DFT results

## La2CuGa4Al3 [P-4m2, no. 115]
r2SCAN results
mean atoms-in-molecules (AIM) basin volume for La: 23.1 Å^3
mean atoms-in-molecules (AIM) basin volume for Cu: 17.2 Å^3
mean atoms-in-molecules (AIM) basin volume for Ga: 24.8 Å^3
mean atoms-in-molecules (AIM) basin volume for Al: 12.1 Å^3

## ZrNiP2 [P4/nmm, no. 129]
r2SCAN results
mean atoms-in-molecules (AIM) basin volume for Zr: 12.8 Å^3
mean atoms-in-molecules (AIM) basin volume for Ni: 10.5 Å^3
mean atoms-in-molecules (AIM) basin volume for P: 17.3 Å^3

## double perovskite strontium copper tungstate
r2SCAN results
mean atoms-in-molecules (AIM) basin volume for Sr: 15.8 Å^3
mean atoms-in-molecules (AIM) basin volume for Cu: 8.8 Å^3
mean atoms-in-molecules (AIM) basin volume for W: 8.4 Å^3
mean atoms-in-molecules (AIM) basin volume for O: 12.6 Å^3

## Zr3TiGa2 [Cmmm, no. 65]
r2SCAN results
mean atoms-in-molecules (AIM) basin volume for Zr: 17.9 Å^3
mean atoms-in-molecules (AIM) basin volume for Ti: 14.8 Å^3
mean atoms-in-molecules (AIM) basin volume for Ga: 23.5 Å^3

## Ho5Co2Bi [I4/mcm, no. 140]
r2SCAN results
mean atoms-in-molecules (AIM) basin volume for Ho: 20.3 Å^3
mean atoms-in-molecules (AIM) basin volume for Co: 25.9 Å^3
mean atoms-in-molecules (AIM) basin volume for Bi: 41.0 Å^3

## Ti6Nb3Zn [P2_1/m, no. 11]
r2SCAN results
mean atoms-in-molecules (AIM) basin volume for Ti: 13.5 Å^3
mean atoms-in-molecules (AIM) basin volume for Nb: 23.5 Å^3
mean atoms-in-molecules (AIM) basin volume for Zn: 21.0 Å^3

## Li2CaAl2Ge2 [R-3m, no. 166]
r2SCAN results
mean atoms-in-molecules (AIM) basin volume for Li: 3.5 Å^3
mean atoms-in-molecules (AIM) basin volume for Ca: 14.8 Å^3
mean atoms-in-molecules (AIM) basin volume for Al: 15.3 Å^3
mean atoms-in-molecules (AIM) basin volume for Ge: 38.4 Å^3

## La6Sb2As3Se [C2/m, no. 12]
r2SCAN+rVV10 results
mean atoms-in-molecules (AIM) basin volume for La: 23.6 Å^3
mean atoms-in-molecules (AIM) basin volume for Sb: 42.6 Å^3
mean atoms-in-molecules (AIM) basin volume for As: 36.3 Å^3
mean atoms-in-molecules (AIM) basin volume for Se: 35.9 Å^3

## Y2Pd2In [C2/c, no. 15]
r2SCAN results
mean atoms-in-molecules (AIM) basin volume for Y: 16.6 Å^3
mean atoms-in-molecules (AIM) basin volume for Pd: 25.2 Å^3
mean atoms-in-molecules (AIM) basin volume for In: 26.5 Å^3

## K2PtPaO6 [Fm-3m, no. 225]
r2SCAN results
mean atoms-in-molecules (AIM) basin volume for K: 16.8 Å^3
mean atoms-in-molecules (AIM) basin volume for Pt: 11.7 Å^3
mean atoms-in-molecules (AIM) basin volume for Pa: 15.3 Å^3
mean atoms-in-molecules (AIM) basin volume for O: 13.3 Å^3

## Ba8ZnSn2 [C2/m, no. 12]
r2SCAN results
mean atoms-in-molecules (AIM) basin volume for Ba: 40.2 Å^3
mean atoms-in-molecules (AIM) basin volume for Zn: 58.4 Å^3
mean atoms-in-molecules (AIM) basin volume for Sn: 63.0 Å^3

## NiPt3Zn2 [P4/mmm, no. 123]
r2SCAN results
mean atoms-in-molecules (AIM) basin volume for Ni: 9.8 Å^3
mean atoms-in-molecules (AIM) basin volume for Pt: 17.8 Å^3
mean atoms-in-molecules (AIM) basin volume for Zn: 9.9 Å^3

## AgHg2F6 [P4_2/mnm, no. 136]
r2SCAN results
mean atoms-in-molecules (AIM) basin volume for Ag: 15.8 Å^3
mean atoms-in-molecules (AIM) basin volume for Hg: 19.0 Å^3
mean atoms-in-molecules (AIM) basin volume for F: 14.9 Å^3

## GaSe2 [P-1, no. 2]
r2SCAN+rVV10 results
mean atoms-in-molecules (AIM) basin volume for Ga: 14.1 Å^3
mean atoms-in-molecules (AIM) basin volume for Se: 31.3 Å^3

## Sc4Rh3Ga [P4/mmm]
r2SCAN results
mean atoms-in-molecules (AIM) basin volume for Sc: 10.5 Å^3
mean atoms-in-molecules (AIM) basin volume for Rh: 23.7 Å^3
mean atoms-in-molecules (AIM) basin volume for Ga: 23.6 Å^3

## Ti4GeBi2 [I4/mcm]
r2SCAN results
mean atoms-in-molecules (AIM) basin volume for Ti: 12.9 Å^3
mean atoms-in-molecules (AIM) basin volume for Ge: 20.3 Å^3
mean atoms-in-molecules (AIM) basin volume for Bi: 33.6 Å^3

## NaLiBa2Cl6 [P2_1/c, no. 14]
r2SCAN+rVV10 results
mean atoms-in-molecules (AIM) basin volume for Na: 8.4 Å^3
mean atoms-in-molecules (AIM) basin volume for Li: 3.6 Å^3
mean atoms-in-molecules (AIM) basin volume for Ba: 26.1 Å^3
mean atoms-in-molecules (AIM) basin volume for Cl: 31.7 Å^3

## NiIr2Zn [C2/m, no. 12]
r2SCAN results
mean atoms-in-molecules (AIM) basin volume for Ni: 10.6 Å^3
mean atoms-in-molecules (AIM) basin volume for Ir: 16.1 Å^3
mean atoms-in-molecules (AIM) basin volume for Zn: 10.3 Å^3

## NaAg2AcCl6 [R3, no. 146]
r2SCAN+rVV10 results
mean atoms-in-molecules (AIM) basin volume for Na: 9.2 Å^3
mean atoms-in-molecules (AIM) basin volume for Ag: 19.6 Å^3
mean atoms-in-molecules (AIM) basin volume for Ac: 24.8 Å^3
mean atoms-in-molecules (AIM) basin volume for Cl: 31.7 Å^3

## Cs3Zn2CoF9 [R-3m, no. 166]
r2SCAN+U results
mean atoms-in-molecules (AIM) basin volume for Cs: 31.5 Å^3
mean atoms-in-molecules (AIM) basin volume for Zn: 8.8 Å^3
mean atoms-in-molecules (AIM) basin volume for Co: 9.1 Å^3
mean atoms-in-molecules (AIM) basin volume for F: 14.1 Å^3

## Ba2Zn6Si3 [P-62m, no. 189]
r2SCAN results
mean atoms-in-molecules (AIM) basin volume for Ba: 25.4 Å^3
mean atoms-in-molecules (AIM) basin volume for Zn: 17.6 Å^3
mean atoms-in-molecules (AIM) basin volume for Si: 23.9 Å^3

## Sr2Au2Zn3 [C2/m]
r2SCAN results
mean atoms-in-molecules (AIM) basin volume for Sr: 20.4 Å^3
mean atoms-in-molecules (AIM) basin volume for Au: 29.0 Å^3
mean atoms-in-molecules (AIM) basin volume for Zn: 20.4 Å^3

## C12H14I6N2 [P-1, no. 2]
r2SCAN+rVV10 results
mean atoms-in-molecules (AIM) basin volume for C: 10.0 Å^3
mean atoms-in-molecules (AIM) basin volume for H: 6.0 Å^3
mean atoms-in-molecules (AIM) basin volume for N: 11.4 Å^3
mean atoms-in-molecules (AIM) basin volume for I: 47.7 Å^3

## ZrMnPt2 [I4/mmm, no. 139]
r2SCAN results
mean atoms-in-molecules (AIM) basin volume for Zr: 12.3 Å^3
mean atoms-in-molecules (AIM) basin volume for Mn: 11.6 Å^3
mean atoms-in-molecules (AIM) basin volume for Pt: 21.1 Å^3

## Rb2IrCl4F2 [C2/m, no. 12]
r2SCAN+rVV10 results
mean atoms-in-molecules (AIM) basin volume for Rb: 26.1 Å^3
mean atoms-in-molecules (AIM) basin volume for Ir: 13.3 Å^3
mean atoms-in-molecules (AIM) basin volume for Cl: 29.1 Å^3
mean atoms-in-molecules (AIM) basin volume for F: 16.8 Å^3

## BaAg2CuF6 [P2_1/c, no. 14]
r2SCAN+U results
mean atoms-in-molecules (AIM) basin volume for Ag: 19.5 Å^3
mean atoms-in-molecules (AIM) basin volume for Ba: 24.1 Å^3
mean atoms-in-molecules (AIM) basin volume for Cu: 9.3 Å^3
mean atoms-in-molecules (AIM) basin volume for F: 13.8 Å^3

## Y2Ni15Ru2 [R-3m, no. 166]
r2SCAN results
mean atoms-in-molecules (AIM) basin volume for Y: 13.9 Å^3
mean atoms-in-molecules (AIM) basin volume for Ni: 12.1 Å^3
mean atoms-in-molecules (AIM) basin volume for Ru: 15.0 Å^3

## molybdenum(VI) oxide [P4/nmm, no. 129]
r2SCAN results
mean atoms-in-molecules (AIM) basin volume for Mo: 9.0 Å^3
mean atoms-in-molecules (AIM) basin volume for O: 15.2 Å^3

## Mg30MnAlO32 [P4/mmm, no. 123]
r2SCAN+U results
mean atoms-in-molecules (AIM) basin volume for Mg: 4.5 Å^3
mean atoms-in-molecules (AIM) basin volume for Mn: 11.5 Å^3
mean atoms-in-molecules (AIM) basin volume for Al: 3.3 Å^3
mean atoms-in-molecules (AIM) basin volume for O: 14.0 Å^3

## Ca4PBr5 [C2/m, no. 12]
r2SCAN+rVV10 results
mean atoms-in-molecules (AIM) basin volume for Ca: 13.9 Å^3
mean atoms-in-molecules (AIM) basin volume for P: 38.1 Å^3
mean atoms-in-molecules (AIM) basin volume for Br: 40.5 Å^3

## YMn2Al2C [P4/mmm]
r2SCAN results
mean atoms-in-molecules (AIM) basin volume for Y: 15.8 Å^3
mean atoms-in-molecules (AIM) basin volume for Mn: 15.0 Å^3
mean atoms-in-molecules (AIM) basin volume for Al: 15.3 Å^3
mean atoms-in-molecules (AIM) basin volume for C: 12.5 Å^3

## Pd4CuGaAs [P4/mmm, no. 123]
r2SCAN results
mean atoms-in-molecules (AIM) basin volume for Pd: 16.7 Å^3
mean atoms-in-molecules (AIM) basin volume for Cu: 11.3 Å^3
mean atoms-in-molecules (AIM) basin volume for Ga: 11.8 Å^3
mean atoms-in-molecules (AIM) basin volume for As: 15.2 Å^3